First-principles data

## Cu₂Ba₃Cs₂Sb₂S₁₀ (C2/m)
r2SCAN+rVV10 results
bulk modulus B: 36 GPa

## AlCu₂Mg (Fm3̄m)
r²SCAN results
bulk modulus B: 107 GPa

## CeRbSe₂ (R3̄m)
r2SCAN+rVV10 results
bulk modulus B: 37 GPa

## NaCo₃H₂P₃O₁₂ (C2/c)
r2SCAN+U results
bulk modulus B: 113 GPa